DFT results

Calculations on HfO2: polar orthorhombic HfO2 with 1 La, 1 O, 1 Y and 2 H added, and 2 Hf removed, in charge state −2, structure 9e12b0 with PBEsol yield a relative energy (starting structure = 0) of -2.02 eV.
With PBEsol, we obtain for Si: the Si(001) surface with 1 Cl, 1 Ge and 3 Si added, structure 9e5367 a relative energy (starting structure = 0) of -1.84 eV.